{"formula": "initially bare Al(111), after adsorbing 3.6 H per nm²", "case": "0.83 nm² cell", "xc": "r²SCAN+rVV10", "mean Bader charge on adsorbed H coordinated to 3 Al at the fcc site [e]": -0.98, "average H-Al bond length for added H at an fcc hollow site bonded to 3 Al [Å]": 1.912}
{"formula": "HF-adsorbed fluorinated m-ZrO2(-111) (rearranged, with surface F, 1.5 HF/nm²)", "case": "surface unit cell of 1.33 nm²", "xc": "r²SCAN+rVV10", "q_H from Bader charge analysis, averaged over added H with 1 O in the first coordination shell [e]": 0.65, "average H-O distance for added H with 1 bonded O neighbors [Å]": 0.976}
{"formula": "HfO2(-111) in the monoclinic phase, hydroxylated, with 2.3 atop and 2.3 bridge-site OH per nm² and 3.1 OH per nm² exchanged for Cl", "case": "surface unit cell of 1.31 nm²", "xc": "r²SCAN+rVV10", "q_Cl from Bader charge analysis, averaged over added Cl with 2 Hf in the first coordination shell [e]": -0.71, "average Cl-Hf distance for added Cl with 2 bonded Hf neighbors [Å]": 2.705}
{"formula": "Cl/β-Si3N4(10-10) (3.0 adatoms per nm² on the initially bare surface)", "case": "surface unit cell of 1.32 nm²", "xc": "r²SCAN+rVV10", "remark": "a rebuilt layer, which a real surface needn't reach", "q_Cl from Bader charge analysis, averaged over added Cl with 1 Si in the first coordination shell [e]": -0.78, "average Cl-Si distance for added Cl with 1 bonded Si neighbors [Å]": 2.040}
{"formula": "hydroxylated α-Al2O3(0001), with 15.3 bridging OH per nm², after adsorbing 0.7 HF per nm²", "case": "1.37 nm² cell", "xc": "r²SCAN+rVV10", "remark": "a rebuilt layer, which a real surface needn't reach", "q_F from Bader charge analysis, averaged over added F with 2 Al in the first coordination shell [e]": -0.91, "average F-Al distance for added F with 2 bonded Al neighbors [Å]": 1.847}
{"formula": "AlN(10-10), with one F on each top Al and one H on each top N, after replacing 2.2 N per nm² by 3 F each", "case": "surface unit cell of 0.93 nm²", "xc": "r²SCAN+rVV10", "remark": "a rebuilt layer, which a real surface needn't reach", "q_F from Bader charge analysis, averaged over added F with 2 Al in the first coordination shell [e]": -0.92, "average F-Al distance for added F with 2 bonded Al neighbors [Å]": 1.842}
{"formula": "reconstructed, F-bearing fluorinated wurtzite ZnO(10-10) after substitution of F for O (2.2 O sites per nm², 2 F per site)", "case": "surface unit cell of 1.34 nm²", "xc": "r²SCAN+rVV10", "remark": "a rebuilt layer, which a real surface needn't reach", "mean q_Bader of added F (bound to 3 Zn, at least one of them > 0.6 Å above the F) [e]": -0.78, "average F-Zn bond length for added F bonded to 3 Zn (at least one of them more than 0.6 Å above the F) [Å]": 2.086}
{"formula": "Cl-capped Si(100)-(2×1) dimer surface, one Cl per dimer atom, after F substitution of 0.8 Cl per square nanometre", "case": "surface unit cell of 1.18 nm²", "xc": "r²SCAN+rVV10", "q_F from Bader charge analysis, averaged over added F with 1 Si in the first coordination shell [e]": -0.87, "average F-Si distance for added F with 1 bonded Si neighbors [Å]": 1.602}
{"formula": "initially adsorbate-free β-Ga2O3(010) surface in a rearranged configuration, at an adsorbed HCl loading of 5.1/nm²", "case": "surface unit cell of 1.37 nm²", "xc": "r²SCAN+rVV10", "remark": "a rebuilt layer, which a real surface needn't reach", "q_H from Bader charge analysis, averaged over added H with 1 O in the first coordination shell [e]": 0.62, "average H-O distance for added H with 1 bonded O neighbors [Å]": 0.984}
{"formula": "initially bare bixbyite In2O3(111), after adsorbing 5.1 HF per nm²", "case": "1.78 nm² cell", "xc": "r²SCAN+rVV10", "remark": "a rebuilt layer, which a real surface needn't reach", "q_H from Bader charge analysis, averaged over added H with 1 O in the first coordination shell [e]": 0.62, "average H-O distance for added H with 1 bonded O neighbors [Å]": 0.972}
{"formula": "initially bare Si0.5Ge0.5(100), with buckled dimers (p(2×2)), after adsorbing 1.6 HCl per nm²", "case": "surface unit cell of 1.23 nm²", "xc": "r²SCAN+rVV10", "remark": "one random arrangement of the alloy", "q_Cl from Bader charge analysis, averaged over added Cl with 1 Si in the first coordination shell [e]": -0.79, "average Cl-Si distance for added Cl with 1 bonded Si neighbors [Å]": 2.085}